formula; space group; method; ⟨dNN⟩ (Y site, 6-fold coordination) [Å]
ScIn2YN4; C2/m, #12; r2SCAN; 2.367
Sc3Y2AlN6; C2/m; PBEsol; 2.352